formula  space group  system  method  conduction-band effective mass [m_e]
Mo4SSe7  Pm, #6  +2% axial strain along [100] at fixed cross-section  rVV10  0.82
Mo2S3Te  -  2D sheet, under an in-plane biaxial strain of -1.5%  GLLB-SC  0.73
Mo2S3Se  P-3m1  +1.5% shear strain between [1-100] and [11-20]  GFN1-xTB (tight binding)  0.90
CdZn4S5  I-4m2, #119  -  r2SCAN  0.19